Simulation summary

According to MACE-MPA-0 (machine-learned potential), Hf4Pt4ZnHg3 (space group P-1) (remark: doubtful: it relaxed to a cell whose proportions differ from the given one's by over 8%) has a volume of 18.9 Å³/atom.
At the HSE06 level, O6SnSrTe (space group P312) shows a volume of 14.6 Å³/atom.
According to r²SCAN+rVV10, GeO6Pd2 (space group C2/m) has a volume of 11.2 Å³/atom.
According to HSE06, RbKPdBr4 (space group Pmmm) (at 6 GPa) has a volume of 28.1 Å³/atom.